First-principles data

GFN1-xTB (tight binding) gives silver an isotropic aggregate VP of 3.900 km/s, a polycrystalline shear wave velocity of 1.572 km/s and an elastic-constant Debye temperature TD of 198.9 K. When it is measured, the longitudinal speed of sound is 3.607 km/s (0.99 fine), the transverse speed of sound is 1.59 km/s (polycrystal, 293 K) and the Debye temperature is 215 K (fcc, 298 K).